Cu at the coincidence interface of Al(111) with Al2-terminated α-Al2O3(0001) (one solute per 0.83 nm² of interface, lattice-matched at 3:1 surface cells with a 30° twist, mismatch strain of 2.8% and 2.8% taken up by Al2O3) was studied in r2SCAN (remark: not checked against measurements; an idealized interface, with no sites tried inside the Al2O3; the interface's composition is only metastable; the fracture surfaces are metastable; the conductor would break within itself first), where its free-surface segregation energy from a substitutional site in bulk Al (negative if bound) (solute on the Al2O3 fracture surface) equals 0.44 eV.
Within HSE06-D3(BJ)//r2SCAN+rVV10 with a CCSD(T) cluster correction, the reaction Si4H10(g) → Si2H5* + Si2H5* (dissociative adsorption) at two bonded surface atoms (bare Si and bare Si) on otherwise H-covered Si(110) (1.25 nm² cell) (remark: r2SCAN+rVV10 missed its lab check on barriers; a lower path may exist; crowded by its periodic images) is found to have an activation barrier (from the adsorbed state) of 0.70 eV, a transition-state energy (relative to the separated reactants) of -0.10 eV, a reverse barrier of 2.70 eV and an overall barrier (largest rise from any state to a later one) of 0.70 eV.
An O atom (neighbours Zn at 1.97 Å (which has 4 O), Zn at 1.99 Å (4 O), In at 2.16 Å (6 O), In at 2.24 Å (6 O); H at 2.16 Å; 2.16 Å from the defect) at interstitial H (charge 0; as H on metal; nearest metals Zn at 1.8 Å, Ga at 2.6 Å, Zn at 2.8 Å, In at 2.8 Å and In at 3.1 Å) in non-crystalline In–Ga–Zn oxide with [In]:[Ga]:[Zn] = 4:2:3 was studied in r2SCAN (remark: a learned potential made the glass; the structure isn't a minimum in HSE06; this form is never the stable one in HSE06), where its net s spin on the atom (in its PAW sphere) equals 0.008 electrons and its net p spin on the atom (in its PAW sphere) equals 0.133 electrons.
single Sb atom on Se-deficient freestanding monolayer 1T-HfSe2, with a closest pair of Se atoms removed from the top and bottom surfaces was studied in HSE06+rVV10 on r2SCAN+rVV10 geometries (remark: not checked against measurements; may not be converged; the empty opening is metastable; leaving the opening costs more), where its barrier to pass through the sheet from where it lands equals 1.77 eV.
a 2-atom Pt cluster on Al(111) (lowest heaped or upright form) was studied in r2SCAN+rVV10, where its shortest Pt-Pt distance within the cluster equals 2.37 Å, its shortest distance to a surface Al atom equals 2.35 Å, its net Hirshfeld spin moment on the cluster equals 0.0 μB and its adhesion energy against the free cluster frozen in this shape (positive if bound) equals 5.46 eV.
Within G0W0 from r2SCAN + r2SCAN relaxation energies, interstitial Zn in α-Si3N4 (P31c) (remark: a lower state may be missing; the guest may have taken a host atom's site; an unsure finite-size correction; the carriers may be the host's own; a charge may not be stable; the host's gap may be too narrow; not converged with the cell's size; not checked against measurements) is found to have a transition level above valence band (-3/-4) of 6.12 eV.
one chlorine atom on suspended defect-free monolayer 1H-WS2 was studied in r2SCAN+rVV10 (remark: r2SCAN+rVV10 missed the one such barrier measured), where its energy relative to the free atom (at the transition state for passing through) equals 7.80 eV and its energy relative to ½ Cl2 (at the transition state for passing through) equals 9.08 eV.
Within HSE06-D3(BJ)//r2SCAN+rVV10, the reaction PH3(g) → PH2* + H* (dissociative adsorption) at two neighbouring atoms of a step's edge (bare Si and bare Si) on otherwise hydrogen-terminated 4H-SiC(000-1) surface with steps one bilayer high (2.62 nm² simulation cell) (remark: r2SCAN+rVV10 missed its lab check on barriers; a barrierless path may exist; a spin crossing wasn't calculated; a structure isn't fully relaxed; its electronic state is in doubt) is found to have a transition-state energy (relative to the separated reactants) of -0.64 eV.